First-principles data

r²SCAN with HSE06 band edges predicts that bismuth incorporated on the aluminum sublattice in normal spinel magnesium aluminium oxide has a zero-phonon line (ZPL) for electron capture at q = +1 of 4.48 eV, a structural relaxation energy after a defect of charge +1 captures an electron of 1.09 eV, an avg. phonon energy (e⁻ capture at q = +1) of 81 meV, a lower bound to the Huang-Rhys S factor for electron capture at a centre in charge state +1 of 13.4, a classical electron capture barrier ΔE_b (initial charge +1) of 2.63 eV and an emission FWHM at room temperature for electron capture in charge state +1 of 0.73 eV.

r²SCAN with HSE06 band edges + a polaron self-interaction correction predicts that lithium incorporated on the lanthanum sublattice in rhombohedral lanthanum aluminum oxide has a zero-phonon line (ZPL) for electron capture at q = -1 of 4.34 eV, a structural relaxation energy after a defect of charge -1 captures an electron of 1.02 eV, an avg. phonon energy (e⁻ capture at q = -1) of 64 meV, a classical electron capture barrier ΔE_b (initial charge -1) of 2.71 eV and an emission FWHM at room temperature for electron capture in charge state -1 of 0.65 eV.

DD-RSH-CAM predicts that iron incorporated on the zirconium sublattice in lead zirconate titanate 50/50 (Pb₂ZrTiO₆) (space group R3m, no. 160) (remark: this method missed its lab check on levels) has a zero-phonon line (ZPL) for hole capture at q = -2 of 3.01 eV, a lattice relaxation energy for hole capture by the -2 charge state of 1.05 eV, an avg. phonon energy (h⁺ capture at q = -2) of 69 meV, a classical activation barrier to radiationless hole capture at a centre of charge -2 of 0.91 eV, a luminescence peak if a centre of charge -2 captures a hole radiatively of 1.95 eV and a PL band width W(300 K) for hole capture by the -2 state of 0.68 eV.

r²SCAN with HSE06 band edges predicts that W on Al's site in InAl3As4 (space group P-43m) (an ordered alloy) has a zero-phonon line (ZPL) for hole capture at q = 0 of 1.28 eV, a lattice relaxation energy for hole capture by the 0 charge state of 0.17 eV, an avg. phonon energy (h⁺ capture at q = 0) of 28 meV, a Huang–Rhys factor S (lower bound, hole capture, q = 0) of 6.1, a classical activation barrier to radiationless hole capture at a centre of charge 0 of 1.81 eV and a PL band width W(300 K) for hole capture by the 0 state of 0.23 eV.

HSE predicts that Rh on Ti's site in cubic SrTiO3 (space group Pm-3m) has a zero-phonon line (ZPL) for electron capture at q = 0 of 2.14 eV, a structural relaxation energy after a defect of charge 0 captures an electron of 0.85 eV, an avg. phonon energy (e⁻ capture at q = 0) of 88 meV, a lower bound to the Huang-Rhys S factor for electron capture at a centre in charge state 0 of 9.8, a classical electron capture barrier ΔE_b (initial charge 0) of 0.48 eV and a luminescence band maximum for radiative capture of an electron by the defect with charge 0 of 1.29 eV.

r²SCAN with HSE06 band edges + a polaron self-interaction correction predicts that hafnium incorporated on the zinc sublattice in MgZn₇Se₈ (space group F4̄3m, no. 216) (an ordered alloy, on the 4b site with 4 Se neighbours at a mean 2.47 Å) (remark: a lower state may be missing) has a zero-phonon line (ZPL) for hole capture at q = +1 of 1.69 eV, a lattice relaxation energy for hole capture by the +1 charge state of 0.28 eV, an avg. phonon energy (h⁺ capture at q = +1) of 25 meV, a Huang–Rhys factor S (lower bound, hole capture, q = +1) of 11.1, a classical activation barrier to radiationless hole capture at a centre of charge +1 of 1.82 eV and a PL band width W(300 K) for hole capture by the +1 state of 0.29 eV.

HSE gives Ga on Sb's site in rhombohedral Sb2Te3 (space group R-3m) (remark: an unsure finite-size correction; a charge may not be stable; this method missed its lab check on levels) a zero-phonon line (ZPL) for electron capture at q = -1 of 0.31 eV.

DD-RSH-CAM predicts that platinum incorporated on the titanium sublattice in rhombohedral barium titanium oxide has a zero-phonon line (ZPL) for hole capture at q = -1 of 3.22 eV, a lattice relaxation energy for hole capture by the -1 charge state of 1.49 eV, an avg. phonon energy (h⁺ capture at q = -1) of 72 meV, a Huang–Rhys factor S (lower bound, hole capture, q = -1) of 20.7, a classical activation barrier to radiationless hole capture at a centre of charge -1 of 0.50 eV and a luminescence peak if a centre of charge -1 captures a hole radiatively of 1.73 eV.